wurtzite gallium mononitride [P6$_{3}$mc], In-on-Ga substitution adjacent to a H interstitial defect, defect charge -1, Cs point symmetry; DFT-r2SCAN; average H–Ga bond length (2 bonds of the defect H, 72-site supercell, single k-point) 1.835 Å; net integrated spin magnetization 0 μ_B